Computed values

According to optB88-vdW, Sc3CuPd [P2/m] has a density of states within about 0.2 eV of the Fermi level of 1.064 states/eV per atom.

According to HSEsol+SOC, CoCuAl2 [Cmme] has a density of states within about 0.2 eV of the Fermi level of 0.067 states/eV per atom.

According to r²SCAN, Pt4Cu3Al [I4/mmm] (+2% biaxial strain in (001), no Poisson relaxation) has a density of states within about 0.2 eV of the Fermi level of 0.376 states/eV per atom, an energy relative to the unstrained cell of 14.12 meV/atom and a mean in-plane stress, positive in tension of 8.140 GPa.

According to r²SCAN, PdPt6 [R-3m] has a density of states within about 0.2 eV of the Fermi level of 0.888 states/eV per atom.